{"compound": "GaTi₃C", "space_group": "Pm3̄m", "method": "OFR2", "volume [A^3/atom]": 14.1}
{"compound": "C₃H₉ClGe", "space_group": "P2₁/m", "method": "CAM-B3LYP", "calculated VBM–CBM gap [eV]": 9.75}